## non-crystalline InGaZnO₄ formed by cooling at 270 kelvin per picosecond, H atom (of a hydroxyl; nearest O at 1.017 and 1.56 Å; its O has Ga at 1.89 Å (which has 4 O), Zn at 2.00 Å (4 O), In at 2.48 Å (6 O)) at interstitial H (charge +1; as a hydroxyl; nearest metals Zn at 2.4 Å, In at 2.6 Å, Ga at 2.6 Å, In at 2.8 Å and In at 2.9 Å)
HSE06 on r²SCAN geometries results
remark: such values missed their lab check, which had only other elements; a learned potential made the glass
quadrupolar coupling C_Q(²H): 0.156 MHz
quadrupole asymmetry parameter η: 0.04